When As2O3 [P21/c] is calculated with PBE+D3(BJ), the mean interlayer d-spacing is 4.413 angstrom.